DFT results

compound & theory & remark & ΔE_seg (reference: most stable solute site in bulk Ru, negative = segregation favored) [eV] \\
\hline
H diffusion along the (21-31) twin boundary in hcp Ru & DFT (PBEsol) & the same calculation in r2SCAN missed its lab check & -0.42 \\